Simulation summary

formula & symmetry & system & functional & remark & result \\
\hline
Ge dangling bond with three Ge back-bonds in the near-interface region of Ge(001) covered by GeO2 & - & 0.9 Å into the Ge from interface 1, total charge 0, reaction: Ge-H → bare Ge + H in a nearby bond & HISS & one path at one site in one model; not checked against measurements & ΔE‡ (forward) 2.33 eV; Ea,rev 0.84 eV; energy change of the reaction (products minus reactants) 1.49 eV \\
non-crystalline In–Ga–Zn oxide with [In]:[Ga]:[Zn] = 2:1:1 & - & Ga atom (bonded to 5 O; 3.46 Å from the defect) at interstitial H (charge +1; as a hydroxyl; nearest metals Ga at 2.4 Å, Ga at 2.6 Å, Ga at 2.8 Å, In at 3.1 Å and Zn at 3.1 Å) & HSE06 on r2SCAN geometries & such values missed their lab check; a learned potential made the glass & quadrupole interaction constant C_Q of the ⁷¹Ga nucleus 21.5 MHz \\
reaction MoCp2Cl2* → Mo(cyclo[CCHCHCHCH])CpCl2* + H* on Mo(110) precovered with 6.8 Cl per nm² & - & 1.75 nm² cell & rev-vdW-DF2 & this method missed its lab check on clean surfaces' barriers; an adsorbed state may be short-lived & Ea from the adsorbed reactant 0.72 eV \\
reaction Zr(CH3NCH2)(N(CH3)2)2(Cp)* → Zr(N(CH3)2)2(Cp)* + CH3NCH2* on Al-terminated D023-ZrAl3(110) & - & - & harmonic transition-state theory on r2SCAN+rVV10//rev-vdW-DF2 & the same calculation in rev-vdW-DF2 missed its lab check on barriers & decadic logarithm of the forward rate coefficient in s⁻¹ at 200 °C 5.5; decadic logarithm of the forward rate coefficient in s⁻¹ at 300 °C 6.7; decadic logarithm of the forward rate coefficient in s⁻¹ at 400 °C 7.5; log10 of the reverse rate coefficient in s⁻¹ per surface site at 300 °C, for unit coverages of the reacting species 2.3 \\
silicon & - & Pt_{Si}-Ga_{Si} pair, charge 0, spin 1/2, about Cs symmetry, nucleus: Si with 4 Si at 2.35 to 2.36 Å, 5.99 Å from the atom with the most spin, mean of 2 alike & PBEsol on HSE06 geometries & the isotropic part lacks core polarization & ²⁹Si a_iso -16.9 MHz; ²⁹Si anisotropic hyperfine parameter b (with A∥ = a + 2b) -2.33 MHz \\
zinc-blende SiGe & F-43m & Cr on Si's site, an ordered alloy, charge -1, spin 3/2, about C3v symmetry, nucleus: Ge with 3 Si at 2.36 to 2.37 Å and 1 Cr at 2.45 Å, 2.45 Å from the atom with the most spin & PBEsol on HSE06 geometries & may be spin-contaminated & net unpaired spin inside the atomic Voronoi polyhedron -0.019 electrons \\
iridium & Fm-3m & F randomly substituted for Ir, 5.8 per 100 lattice sites & DFT-PBEsol & many defects may have changed form on relaxing & mass per unit volume 21.6 g/cm3; volumetric strain with respect to the ideal crystal with an equal number of sites (error bar of at least 0.5 percentage points) -0.5 % \\
amorphous In-Ga-Zn oxide (In:Ga:Zn = 1:2:1) & - & Ga atom (bonded to 4 O; 3.47 Å from the defect) at an O vacancy holding one H (charge -1; as H on metal; the missing O was bonded to 1 In and 2 Ga; nearest metals Ga at 1.7 Å, Ga at 2.1 Å, Ga at 2.5 Å, In at 3.2 Å and In at 3.4 Å) & HSE06 on r2SCAN geometries & such values missed their lab check; a learned potential made the glass; metals trap two of the electrons, and in HSE06 such forms are almost never as stable as charge +1; includes a lasting rearrangement of the glass & quadrupole interaction constant C_Q of the ⁷¹Ga nucleus 18.2 MHz \\
decomposition of surface-bound SiH2I2 to surface-bound SiH2I and I on Si-terminated ZrSi2(021) (c < a < b) & - & - & harmonic transition-state theory on optB88-vdW//rev-vdW-DF2 & the same calculation in rev-vdW-DF2 missed its lab check on barriers; a pose with a barely broken bond is lower & log10 of the reverse rate coefficient in s⁻¹ per surface site at 300 °C, for unit coverages of the reacting species -2.8 \\
Sc- and V-codoped o-ZrO2 (Pca2₁), Sc at 6.25% and V at 6.25% of the cation sublattice & - & stress-free, one quasi-random Zr28Sc2V2O64 cell, uniform polarization reversal through the tetragonal structure & DFT (LDA) & the same calculation in r2SCAN+rVV10 missed its lab check; real films switch at far lower fields & intrinsic Ec from the steepest slope of the path (forward) 9.4 MV/cm; Ec (intrinsic, max. path slope, backward) 9.4 MV/cm \\
rutile TiO2 with 2 W for Ti and 1 Ti vacancy in 16 formula units & - & lowest arrangement found, stress-free, space group Fmm2, the ideal rutile cell's axes a ≤ b & DFT-PBEsol & the same calculation in r2SCAN+rVV10 missed its lab check; functionals disagree on whether it's polar; the cell is polar, so this may be a frozen ferroelectric's response; undoped rutile TiO2 comes out much too soft & soft-mode wavenumber along a 45 cm-1; soft TO mode frequency for E ∥ b 45 cm-1; ω_soft (E ∥ c) 49 cm-1; a-axis soft-mode contribution normalized to the a-axis ionic dielectric constant 0.29; ratio of the soft-mode dielectric strength to the ionic permittivity along b 0.29; relative contribution of the soft mode to the lattice dielectric constant along c 0.82 \\
W & Pm-3n & Ag migration by the interstitial mechanism & RPBE on r2SCAN geometries & not checked against measurements; activation energies built on it missed their lab check & migration barrier in all three dimensions 0.44 eV \\